Simulation summary

gallium monoarsenide in F-43m, O interstitial at the As-core Lomer dislocation, Burgers vector 1/2⟨110⟩, line along ⟨110⟩, glide plane (001), core structure: 5/7 ring, one defect per 16.0 Å of line; HSE06 on r²SCAN geometries (remark: the same calculation in r2SCAN missed its lab check in Si; may be much too strong, as the cell's other dislocations add to the shear; the crystal between the cell's cores is strongly sheared); binding energy to the dislocation in charge state 0 (positive = attractive) 1.39 eV